Calculated properties

With hybrid DFT (HSE06), we obtain for interstitial Ta in In4AsP3 in P-43m (an ordered alloy) (remark: a lower state may be missing; spin-orbit coupling matters here, and is left out; less sure for a partly filled d or f shell; a charge may not be stable; an unsure finite-size correction; this method missed its lab check) an ε(5+/4+) − E_v of 0.24 eV and an E_c − ε(5+/4+) of 0.91 eV.
With hybrid DFT (HSE06), we obtain for the C_O defect in monoclinic ZrO2 (charge +1, spin 1/2, on the O site with 3 Zr at a mean 2.09 Å, about C1 symmetry, nucleus: Zr with 6 O at 2.08 to 2.26 Å and 1 C at 2.29 Å, 2.29 Å from the atom with the most spin) (remark: this charge is never the stable one; the isotropic part is numerically unsure by about 3 MHz; the isotropic part lacks core polarization) an A(⁹¹Zr) principal value (smallest in magnitude) of -5.49 MHz, an intermediate-magnitude principal value of the ⁹¹Zr hyperfine tensor of -6.83 MHz and a ⁹¹Zr hyperfine interaction tensor eigenvalue of greatest magnitude of -11.5 MHz.
With ωB97M-V without VV10//ωB97X-D3(BJ), we obtain for gaseous Ga(NMe2)2 (name: bis(dimethylamido)gallium) (remark: not checked against measurements) an α_iso (static, electronic) of 16.3 Å^3.
Calculations on the coherent twin boundary on (10-12) in Mg in P63/mmc with PBEsol on r2SCAN geometries (remark: not checked against measurements) yield a planar fault energy of 129 mJ/m².
With HSE06 + one-dimensional multiphonon theory, we obtain for the V_N–Cd_Ga complex in wurtzite GaN in P6_3mc, No. 186 (total spin moment of 0 μB in the +2 charge state and 1 μB in the +1 charge state) (remark: one charge is never the lowest (negative U); other routes probably dominate; such values missed their lab check badly, and real capture can be far faster) an electron trapping cross-section at 300 K, direct multiphonon mechanism, trap charge +2 before capture of 3.2e-20 cm², an electron trapping cross-section at 150 K, direct multiphonon mechanism, trap charge +2 before capture of 5.2e-22 cm², an electron trapping cross-section at 450 K, direct multiphonon mechanism, trap charge +2 before capture of 7.9e-19 cm², a direct multiphonon rate coefficient for electron capture at T = 300 K into the defect with initial charge q = +2 of 8.4e-13 cm³/s, an activation energy of the electron capture cross-section near 300 K, charge state +2 of 0.19 eV and a hole capture cross section by direct multiphonon emission at 300 K for the defect in charge state +1 of 7e-19 cm².
Calculations on the etch step (*Si)SiBr3 + HBr(g) → *SiH + SiBr4(g) (HBr breaking the last Si-Si back bond; once the site has reacted with 2 HBr) on hydrogen-passivated Si(100)-2×1 surface with one hydrogen atom on each dimer atom (1.18 nm² surface cell) with r2SCAN+rVV10 (remark: may include the relief of strain in an etched pit) yield a zero-point correction ΔE_ZPE to the energy of reaction from isolated reactants to isolated products of 0.06 eV.
Calculations on a Si atom (in Cl2Si; bonded to 2 Cl, and to 3 Ru of the surface) of reacted SiHCl3 (split into Cl2Si (on Ru), H (on Ru) and Cl (on Ru)) on adsorbate-free Ru(0001) (areal coverage of 0.99 per square nanometer) with r2SCAN+rVV10 (remark: other products may be lower) yield a shortest Si-Cl bond distance of 2.06 Å, a d_max(Si–Cl) of 2.21 Å, a length of the shortest bond from silicon to surface ruthenium of 2.31 Å, a longest Si–Ru bond length to the surface of 2.91 Å and a vertical position with respect to the top non-H surface atom prior to adsorption of 1.9 Å.
With RPBE//rev-vdW-DF2, we obtain for Al(C2H5)F* → Al(C2H5)* + F* on the Al-terminated RuAl(100) surface an activation energy (E_a) relative to the adsorbed reactant state of 0.88 eV.